Task: estimate the r2SCAN result for a Ga atom (neighbours O at 1.80, 1.85 and 1.96 Å; H at 1.56 Å; nearest metal Zn at 2.81 Å; 1.56 Å from the defect) at interstitial H (charge -1; as H on metal; nearest metals Ga at 1.6 Å, In at 2.5 Å, In at 2.5 Å, Zn at 2.6 Å and Ga at 2.6 Å) in low-density a-InGaZnO<sub>4</sub> model with ρ = 5.53 g·cm⁻³ (remark: such values missed their lab check; a learned potential made the glass; usually not the lowest form at this charge).
Answer: quadrupole coupling C_Q of ⁷¹Ga 24.6 MHz and field-gradient asymmetry η 0.49

Task: estimate the DD-RSH-CAM result for the point defect C<sub>i</sub> in GaAs (remark: a lower state may be missing; this method missed its lab check on levels).
Answer: zero phonon line (electron capture at charge +1) 0.98 eV and relaxation energy (electron capture at charge +1) 0.74 eV

Q: What does HISS give for an O vacancy holding two H in amorphous In-Ga-Zn oxide (In:Ga:Zn = 1:4:1) (remark: a learned potential made the glass; not checked against measurements)?
A: The standard deviation over sites of the transition level (+2/0) is 0.35 eV and the standard deviation over sites of the transition level (+2/0, after any downhill hop at each charge) is 0.26 eV.

Q: What does optB88-vdW//rev-vdW-DF2 give for CH<sub>3</sub>Br* → CH<sub>3</sub>* + Br* on N/Ti-terminated TiN(100) (remark: the same calculation in rev-vdW-DF2 missed its lab check)?
A: The activation barrier from the adsorbed reactant is 0.29 eV and the energy of the transition state relative to the gas-phase reactant is -0.28 eV.